Computed values

With TM, we obtain for ScInGaN₃ (P3m1, No. 156) an electron effective mass of 0.18 m_e.
With r²SCAN+rVV10, we obtain for Sn₂Ge₂S₃Te (Pm, No. 6) (remark: doubtful: two programs disagree under rVV10) an electron effective mass of 0.44 m_e.